Simulation summary

hybrid DFT (HSE06) gives hexagonal zinc(II) sulfide [P63mc] (uniaxial strain ∥ [1-100]: +0.5%) a calculated energy gap of 3.3 eV. As measured, unstrained ZnS (phase not stated) has a band gap of 3.54 eV (298 K). DSH gives monoclinic PO2 [C2] a calculated energy gap of 6.6 eV. HSE12s predicts that orthorhombic Ca2P [Pnnm] (lattice fixed to that of Sr2P) has a calculated energy gap of 0.0 eV. M11-L gives delafossite CuAlO2 [R-3m] a calculated energy gap of 2.2 eV. r2SCAN-L predicts that Pd3Zn [Pm-3m] (+1.5% biaxial strain in the (001) plane, other dimensions held) has a calculated energy gap of 0.0 eV. r2SCANh gives monoclinic Nb2Ba2O7 [C2/m] (under an applied pressure of 16 GPa) a calculated energy gap of 3.8 eV. hybrid DFT (HSE06) gives triclinic Bi3AgS6 [P-1] (+1.6% strain along the [010] axis, no transverse cell relaxation) a calculated energy gap of 0.0 eV. PBEsol+D3(BJ) predicts that CsLi2BiBr6 [R-3] has a calculated energy gap of 3.3 eV.